First-principles data

[binary-encounter-Bethe (BEB) theory on Hartree-Fock orbitals with an ωB97M-V threshold] gaseous MoH2F2, name: difluorodihydridomolybdenum (remark: not checked against measurements; Hartree-Fock's electronic state may differ from DFT's; a ground state's spin is unsure): σ_ion (total, electron impact, 70 eV) = 6.58 Å², σ_ion (total, electron impact, 100 eV) = 6.80 Å², σ_ion (total, electron impact, 200 eV) = 5.94 Å², σ_ion (total, electron impact, 500 eV) = 3.80 Å², σ_ion (total, electron impact, 1000 eV) = 2.39 Å²
[binary-encounter-Bethe (BEB) theory on Hartree-Fock orbitals with an ωB97M-V threshold] gaseous AgCl(CO), name: carbonylchlorosilver (remark: not checked against measurements; Hartree-Fock's electronic state may differ from DFT's): σ_ion (total, electron impact, 70 eV) = 10.7 Å², σ_ion (total, electron impact, 100 eV) = 10.6 Å², σ_ion (total, electron impact, 200 eV) = 8.76 Å², σ_ion (total, electron impact, 500 eV) = 5.38 Å², σ_ion (total, electron impact, 1000 eV) = 3.33 Å²
[binary-encounter-Bethe (BEB) theory on Hartree-Fock orbitals with an ωB97M-V threshold] gaseous AlCl(OiPr), name: chloro(isopropoxo)aluminium (remark: not checked against measurements): σ_ion (total, electron impact, 70 eV) = 15.0 Å², σ_ion (total, electron impact, 100 eV) = 14.6 Å², σ_ion (total, electron impact, 200 eV) = 11.5 Å², σ_ion (total, electron impact, 500 eV) = 6.74 Å², σ_ion (total, electron impact, 1000 eV) = 4.08 Å²
[binary-encounter-Bethe (BEB) theory on Hartree-Fock orbitals with an ωB97M-V threshold] gaseous Ge(O)Me2, name: dimethyloxogermanium (remark: not checked against measurements): σ_ion (total, electron impact, 70 eV) = 10.4 Å², σ_ion (total, electron impact, 100 eV) = 10.2 Å², σ_ion (total, electron impact, 200 eV) = 8.14 Å², σ_ion (total, electron impact, 500 eV) = 4.79 Å², σ_ion (total, electron impact, 1000 eV) = 2.90 Å²
[binary-encounter-Bethe (BEB) theory on Hartree-Fock orbitals with an ωB97M-V threshold] gaseous TeH(vinyl), name: hydrido(vinyl)tellurium (remark: not checked against measurements): σ_ion (total, electron impact, 70 eV) = 10.4 Å², σ_ion (total, electron impact, 100 eV) = 9.68 Å², σ_ion (total, electron impact, 200 eV) = 7.24 Å², σ_ion (total, electron impact, 500 eV) = 4.06 Å², σ_ion (total, electron impact, 1000 eV) = 2.42 Å²
[binary-encounter-Bethe (BEB) theory on Hartree-Fock orbitals with an ωB97M-V threshold] gaseous CoF(CO)3, name: tricarbonylfluorocobalt (remark: not checked against measurements; Hartree-Fock's electronic state may differ from DFT's; a ground state's spin is unsure): σ_ion (total, electron impact, 70 eV) = 9.82 Å², σ_ion (total, electron impact, 100 eV) = 10.5 Å², σ_ion (total, electron impact, 200 eV) = 9.72 Å², σ_ion (total, electron impact, 500 eV) = 6.51 Å², σ_ion (total, electron impact, 1000 eV) = 4.18 Å²
[binary-encounter-Bethe (BEB) theory on Hartree-Fock orbitals with an ωB97M-V threshold] gaseous MgCl(OSiMe3), name: chloro(trimethylsiloxo)magnesium (remark: not checked against measurements): σ_ion (total, electron impact, 70 eV) = 19.0 Å², σ_ion (total, electron impact, 100 eV) = 18.3 Å², σ_ion (total, electron impact, 200 eV) = 14.3 Å², σ_ion (total, electron impact, 500 eV) = 8.27 Å², σ_ion (total, electron impact, 1000 eV) = 4.98 Å²
[binary-encounter-Bethe (BEB) theory on Hartree-Fock orbitals with an ωB97M-V threshold] gaseous SeMe(iPr), name: isopropyl(methyl)selenium (remark: not checked against measurements): σ_ion (total, electron impact, 70 eV) = 15.5 Å², σ_ion (total, electron impact, 100 eV) = 14.8 Å², σ_ion (total, electron impact, 200 eV) = 11.4 Å², σ_ion (total, electron impact, 500 eV) = 6.53 Å², σ_ion (total, electron impact, 1000 eV) = 3.92 Å²
[binary-encounter-Bethe (BEB) theory on Hartree-Fock orbitals with an ωB97M-V threshold] gaseous RuI(CO)3, name: tricarbonyliodoruthenium (remark: not checked against measurements; Hartree-Fock's electronic state may differ from DFT's): σ_ion (total, electron impact, 70 eV) = 17.5 Å², σ_ion (total, electron impact, 100 eV) = 17.2 Å², σ_ion (total, electron impact, 200 eV) = 13.9 Å², σ_ion (total, electron impact, 500 eV) = 8.40 Å², σ_ion (total, electron impact, 1000 eV) = 5.16 Å²
[binary-encounter-Bethe (BEB) theory on Hartree-Fock orbitals with an ωB97M-V threshold] gaseous SnMeF, name: fluoro(methyl)tin (remark: not checked against measurements): σ_ion (total, electron impact, 70 eV) = 7.65 Å², σ_ion (total, electron impact, 100 eV) = 7.43 Å², σ_ion (total, electron impact, 200 eV) = 5.91 Å², σ_ion (total, electron impact, 500 eV) = 3.49 Å², σ_ion (total, electron impact, 1000 eV) = 2.12 Å²
[binary-encounter-Bethe (BEB) theory on Hartree-Fock orbitals with an ωB97M-V threshold] gaseous WOCl4(PMe3), name: tetrachlorooxo(trimethylphosphine)tungsten (remark: not checked against measurements; Hartree-Fock's electronic state may differ from DFT's): σ_ion (total, electron impact, 70 eV) = 28.3 Å², σ_ion (total, electron impact, 100 eV) = 27.6 Å², σ_ion (total, electron impact, 200 eV) = 21.8 Å², σ_ion (total, electron impact, 500 eV) = 12.8 Å², σ_ion (total, electron impact, 1000 eV) = 7.73 Å²
[binary-encounter-Bethe (BEB) theory on Hartree-Fock orbitals with an ωB97M-V threshold] gaseous AlH2Ph, name: dihydrido(phenyl)aluminium (remark: not checked against measurements): σ_ion (total, electron impact, 70 eV) = 16.3 Å², σ_ion (total, electron impact, 100 eV) = 15.6 Å², σ_ion (total, electron impact, 200 eV) = 12.1 Å², σ_ion (total, electron impact, 500 eV) = 6.96 Å², σ_ion (total, electron impact, 1000 eV) = 4.19 Å²
[binary-encounter-Bethe (BEB) theory on Hartree-Fock orbitals with an ωB97M-V threshold] gaseous BeI2, name: beryllium diiodide (remark: not checked against measurements): σ_ion (total, electron impact, 70 eV) = 12.0 Å², σ_ion (total, electron impact, 100 eV) = 10.9 Å², σ_ion (total, electron impact, 200 eV) = 7.78 Å², σ_ion (total, electron impact, 500 eV) = 4.23 Å², σ_ion (total, electron impact, 1000 eV) = 2.49 Å²
[binary-encounter-Bethe (BEB) theory on Hartree-Fock orbitals with an ωB97M-V threshold] gaseous PH2(OH), name: hydroxyphosphine (remark: not checked against measurements): σ_ion (total, electron impact, 70 eV) = 5.79 Å², σ_ion (total, electron impact, 100 eV) = 5.64 Å², σ_ion (total, electron impact, 200 eV) = 4.48 Å², σ_ion (total, electron impact, 500 eV) = 2.63 Å², σ_ion (total, electron impact, 1000 eV) = 1.60 Å²